Simulation summary

With GW (G0W0 from PBE), we obtain for ordered CdSe0.5Te0.5 in #156 a computed smallest direct gap of 0.731 eV.
With MACE-MPA-0+D3(BJ) (machine-learned potential), we obtain for CdZn5S4Se2 in #156 (ε_[1-100] = -0.8%, uniaxial) a strain energy of 0.287 meV/atom and a uniaxial tensile stress (negative in compression) of -0.546 GPa.